An O atom (neighbours Ga at 1.86 Å (which has 4 O), Zn at 1.90 Å (4 O), In at 2.10 Å (4 O); 2.7 Å from the defect) at an O vacancy (charge +1; the missing O was bonded to 2 In and 1 Zn; nearest metals Zn at 1.9 Å, In at 2.2 Å, In at 2.5 Å, Zn at 2.8 Å and Zn at 3.1 Å) in InGaZnO4 quenched into the amorphous state at 270 K ps⁻¹ was studied in HSE06 on r²SCAN geometries (remark: a learned potential made the glass; this form is never the stable one in HSE06), where its local s spin magnetization inside the PAW sphere equals 0.008 electrons and its p spin population ρp inside the atom's PAW sphere equals 0.054 electrons.

A C atom (bonded to 3 H and C) of intact adsorbed BuPO3H2 on hydroxylated monoclinic HfO2 (-111) facet with 2.3 terminal OH and 2.3 μ-OH groups per nm² (at a coverage of 0.76/nm²) was studied in PBEsol ΔSCF on r²SCAN+rVV10 geometries (remark: not checked against measurements; at best metastable, as a reacted form is lower), where its core-level C 1s binding-energy shift (relative to C bonded to 3 H and C in gaseous BuPO3H2) equals -1.00 eV.

Within LAK, ZrNbP (Pnma) (r2SCAN structure, axes b < a < c) is found to have a G/A (ballistic) across (001) of 0.384 ×10¹⁵ S/m², a G/A (ballistic) across (100) of 0.395 ×10¹⁵ S/m², a G/A (ballistic) across (010) of 0.334 ×10¹⁵ S/m², a G/A (ballistic) across (110) of 0.350 ×10¹⁵ S/m², a G/A (ballistic) across (101) of 0.393 ×10¹⁵ S/m² and a G/A (ballistic) across (011) of 0.341 ×10¹⁵ S/m².

the unimolecular decomposition of the free SiF3 cation to F + SiF2⁺ was studied in ωB97M-V//ωB97X-D3(BJ) (remark: not checked against measurements), where its D(0 K) equals 6.06 eV.

the electron-impact fragmentation of HfCl(NH3) gas into the anion HfCl⁻ and the cation NH3⁺ was studied in r²SCAN-D4//ωB97X-D3(BJ) (remark: not checked against measurements), where its Eth (thermochemical, 0 K) equals 10.52 eV.

Within r²SCAN ΔSCF on HSE06 geometries, a Si atom (bonded to 3 Si at 2.39 to 2.44 Å; 0.0 Å from the defect's centre; 0.2 Å into the Si from the Si/SiO2 interface at the channel's upper face) at a Si dangling bond (backed by three Si) (charge -1; 0.2 Å into the Si from the Si/SiO2 interface at the channel's upper face) in a stack of film of HfO2 on SiO2-covered Si(001) (remark: atoms' shifts narrowly missed their lab check; one small model of the interface; the frozen core made Si's shifts 12% too large in test molecules) is found to have a Si 2p BE shift vs. the same atom without the defect of -1.47 eV.

A defect pair of carbon incorporated on the silicon sublattice and the hydrogen interstitial in zinc-blende Si0.5Ge0.5 (an ordered alloy, charge 0, spin 1/2, about C3v symmetry, nucleus: Ge with 1 H at 2.16 Å and 3 Si at 2.35 Å, with the most spin) was studied in r²SCAN on HSE06 geometries, where its spin-up minus spin-down electron count in the atom's Voronoi cell equals 0.413 electrons.

Hf0.5Zr0.5O2:Ti (Pca2₁, Ti on 6.25% of cation sites) ((001) thin film, in-plane biaxial strain -3%, one Hf15Zr15Ti2O64 quasirandom supercell, homogeneous ferroelectric switching along the Pbcm path in which O²⁻ penetrates the cation planes) was studied in HSE06 on r²SCAN+rVV10 geometries (remark: not checked against measurements), where its ferroelectric switching energy barrier equals 115.3 meV per formula unit.

Within detailed balance with unit sticking on r²SCAN+rVV10//rev-vdW-DF2, Si3H8 on the Si-terminated (111) surface of NiSi2 (remark: the same calculation in rev-vdW-DF2 missed its lab check on binding energies) is found to have a log10 k_des (s⁻¹) at 200 °C of 11.7, a log10 k_des (s⁻¹) at 300 °C of 12.4 and a log10 k_des (s⁻¹) at 400 °C of 12.9.

Within DD-PBE0 on HSE06 geometries, interstitial Fe in 4H-SiC (P63mc) (4H polytype, charge +1, spin 3/2, about C3v symmetry, nucleus: C with 4 Si at 1.88 to 1.89 Å, 4.99 Å from the atom with the most spin, mean of 3 alike) is found to have a carbon-13 contact hyperfine coupling of 1.21 MHz, a ¹³C anisotropic hyperfine parameter b (A∥ = a + 2b) of 0.27 MHz and a spin-up minus spin-down electron count in the atom's Voronoi cell of 0.004 electrons.

CH3C(C)(CH3)NH2 adsorbed on Mo(110) was studied in r²SCAN+rVV10//rev-vdW-DF2 (remark: the same calculation in rev-vdW-DF2 missed its lab check), where its formation energy relative to CH4(g), NH3(g) and H2(g) equals 1.89 eV.

A Ti atom (bonded to 5 N at 2.05 to 2.13 Å; 2.2 Å from the defect's centre; 2.0 Å into the electrode from the electrode's outer plane) at an N vacancy (4.3 Å into the electrode from the electrode's outer plane) in a stack of amorphous HfO2 capacitor with TiN(001) electrodes and 5.2 excess O atoms per nm² was studied in LAK ΔSCF on r²SCAN geometries (remark: atoms' shifts narrowly missed their lab check; one small model of the interface; the stack has a lower, rebuilt form; includes a wider rearrangement of the stack), where its Ti 2p3/2 core-electron binding energy (CEBE) from the Fermi level, with one-line calibration to experiment equals 454.73 eV and its Ti 2p core-electron binding energy (CEBE) minus its mean inside the electrode without the defect equals -0.20 eV.